Calculated properties

Within DFT (r2SCAN), CoAu₄Ni₂Cu [P4mm, No. 99] is found to have a net magnetic moment μ of 0.4 μB/atom.
Within DFT (LDA), Pb₂CoPO₆ [Fm-3m, No. 225] is found to have a net magnetic moment μ of 0.4 μB/atom.
SrMnNiGe₂ [F222, No. 22] (I-4m2 order) was studied in DFT (r2SCAN), where its net magnetic moment μ equals 0.7 μB/atom.
MnCo₅Tl₆ [Cmmm, No. 65] was studied in DFT (r2SCAN), where its net magnetic moment μ equals 0.9 μB/atom.